rigid-ion Morse (force field) predicts that ScAlO3 (space group R3m) (+2% uniaxial strain along [11-20], other dimensions held) has a strain energy of 4.301 meV atom⁻¹ and a stress along the uniaxial loading direction (positive for tension) of 6.541 GPa. PET-OMAD-S (machine-learned potential) predicts that ordered Cd₁.₅Zn₁.₅CTe (space group Cmm2) (+3.6% biaxial strain in the (001) plane) has a strain energy of 16.51 meV atom⁻¹ and an average in-plane stress (tensile positive) of 3.553 GPa. DFT (PBEsol) gives Sr₃P₄ (space group Fdd2) (+4.5% uniaxial strain along [001]) a strain energy of 10.26 meV atom⁻¹ and a stress along the uniaxial loading direction (positive for tension) of 2.833 GPa. DFT (PBEsol) gives a sheet of InBiPBr (+4% biaxial strain in its plane) a strain energy of 18.72 meV atom⁻¹ and an average in-plane stress (tensile positive) of 2.109 N/m. DFT (PBE) predicts that SrPbTi₂O₆ (space group P4/mmm) (+1.5% biaxial strain in the (001) plane) has a strain energy of 5.080 meV atom⁻¹ and an average in-plane stress (tensile positive) of 4.529 GPa. EAM (force field) predicts that NiFe (space group P4mm) (-1% biaxial strain in the (001) plane) has a strain energy of 0.959 meV atom⁻¹ and an average in-plane stress (tensile positive) of -1.455 GPa. MACE-MPA-0 (machine-learned potential) predicts that cubic cesium lead fluoride (+0.75% biaxial strain in the (001) plane) has a strain energy of 0.723 meV atom⁻¹ and an average in-plane stress (tensile positive) of 0.642 GPa. MEAM (force field) predicts that L12 Ni₃Mn (space group Pm3̄m) (+1% biaxial strain in the (111) plane) has a strain energy of 2.205 meV atom⁻¹ and an average in-plane stress (tensile positive) of 3.053 GPa. WC gives ZrRuN₂ (space group R3̄m) (+3.6% shear strain between [0001] and [1-100]) a strain energy of 9.006 meV atom⁻¹ and a stress in shear of 7.721 GPa. DFT (PBEsol) predicts that BaPbTi₂O₆ (space group I4mm) (+1% biaxial strain in the (110) plane) (remark: doubtful: it relaxed to a cell whose proportions differ from the given one's by over 8%) has a strain energy of 1.505 meV atom⁻¹ and an average in-plane stress (tensile positive) of 1.824 GPa. GFN1-xTB (tight binding) predicts that ordered Si₀.₅Ge₀.₅ (space group R3̄m) (+2% biaxial strain in the (0001) plane) has a strain energy of 8.761 meV atom⁻¹ and an average in-plane stress (tensile positive) of 2.929 GPa. PET-OMat-S (machine-learned potential) gives orthorhombic PtSi (space group Pnma) (+2.4% shear strain between [100] and [001]) a strain energy of 2.618 meV atom⁻¹ and a stress in shear of 2.280 GPa. DFT (PBE) predicts that beta-quartz silica (+2.4% uniaxial strain along [1-100], other dimensions held) has a strain energy of 4.655 meV atom⁻¹ and a stress along the uniaxial loading direction (positive for tension) of 4.746 GPa. PBE+D3(BJ) gives HfSnS4 (space group C2/m) (-3.6% uniaxial strain along [001], other dimensions held) a strain energy of 10.80 meV atom⁻¹ and a stress along the uniaxial loading direction (positive for tension) of -4.370 GPa. DFT (PBEsol) gives ordered In₀.₅Ga₀.₅AlO₃ (space group Cm) (+3% biaxial strain in the (100) plane) a strain energy of 15.16 meV atom⁻¹ and an average in-plane stress (tensile positive) of 7.371 GPa. PET-OMat-S (machine-learned potential) gives Ruddlesden–Popper Li₂La₂Ti₃O₁₀ (-2% biaxial strain in the (110) plane) a strain energy of 6.726 meV atom⁻¹ and an average in-plane stress (tensile positive) of -4.675 GPa. PET-OMAD-S+D3(BJ) (machine-learned potential) predicts that Li4AlGa3O8 (space group P1) (+2.4% biaxial strain in the (001) plane) has a strain energy of 6.431 meV atom⁻¹ and an average in-plane stress (tensile positive) of 4.168 GPa. DFT (PBE) predicts that layered LiCoO2 (space group R-3m) (+3% biaxial strain in the (0001) plane, other dimensions held) has a strain energy of 18.49 meV atom⁻¹ and an average in-plane stress (tensile positive) of 11.84 GPa. PET-OMat-S (machine-learned potential) predicts that Mg₃CTe (space group Pm3̄m) (+0.8% biaxial strain in the (001) plane) has a strain energy of 0.962 meV atom⁻¹ and an average in-plane stress (tensile positive) of 1.038 GPa. SevenNet-l3i5 (machine-learned potential) predicts that PbCdF₄ (space group P4/mmm) (+3% uniaxial strain along [110]) has a strain energy of 4.152 meV atom⁻¹ and a stress along the uniaxial loading direction (positive for tension) of 2.856 GPa. PBEsol+SOC gives ordered CdS₀.₅Se₀.₅ (space group P4/mmm) (-1.6% uniaxial strain along [001]) a strain energy of 1.909 meV atom⁻¹ and a stress along the uniaxial loading direction (positive for tension) of -1.808 GPa. DFT (PBE) predicts that alpha-GeTe (space group R3m) (+1.5% biaxial strain in the (0001) plane) has a strain energy of 3.321 meV atom⁻¹ and an average in-plane stress (tensile positive) of 1.242 GPa. DFT (PBEsol) predicts that a sheet of ordered Hf₀.₇₅Ti₀.₂₅S₂ (-2% biaxial strain in its plane) has a strain energy of 9.344 meV atom⁻¹ and an average in-plane stress (tensile positive) of -2.155 N/m. DFT (LDA) gives a sheet of ordered GeS₀.₅Se₀.₅ (+1% uniaxial strain along a shortest lattice vector) a strain energy of 0.429 meV atom⁻¹ and a σ2D (uniaxial, tensile positive) of 0.364 N/m. DFT (PBE) predicts that Al₁₂Sb₃PAs₈ (space group Cm) (+1.5% biaxial strain in the (001) plane, other dimensions held) has a strain energy of 4.964 meV atom⁻¹ and an average in-plane stress (tensile positive) of 2.114 GPa. DFT (LDA) gives Al2PAs (space group R3m) (-2.4% biaxial strain in the (0001) plane) a strain energy of 14.23 meV atom⁻¹ and an average in-plane stress (tensile positive) of -4.601 GPa. PBE+D3(BJ) predicts that TeSe (space group P3221) (+1.6% biaxial strain in the (0001) plane, other dimensions held) has a strain energy of 2.418 meV atom⁻¹ and an average in-plane stress (tensile positive) of 0.869 GPa. GFN1-xTB (tight binding) gives ordered Sn₀.₁₂₅Si₀.₈₇₅ (space group Amm2) (-2% biaxial strain in the (001) plane) a strain energy of 6.989 meV atom⁻¹ and an average in-plane stress (tensile positive) of -2.478 GPa. DFT (r2SCAN) predicts that AgCuAl (space group C2/m) (+3% biaxial strain in the (001) plane) (remark: doubtful) has a strain energy of 1.547 meV atom⁻¹. SevenNet-0 (machine-learned potential) predicts that Mg₂Cd₂Zn₃O₇ (space group R3m) (+1.2% biaxial strain in the (0001) plane) has a strain energy of 2.171 meV atom⁻¹ and an average in-plane stress (tensile positive) of 2.106 GPa. MACE-MPA-0 (machine-learned potential) predicts that La₂CoCuSb₄ (space group P4̄m2) (-1.5% biaxial strain in the (001) plane) has a strain energy of 4.090 meV atom⁻¹ and an average in-plane stress (tensile positive) of -1.760 GPa. DFT (PBE) gives a sheet of ZrSSe (+2% biaxial strain in its plane) a strain energy of 8.488 meV atom⁻¹ and an average in-plane stress (tensile positive) of 1.603 N/m.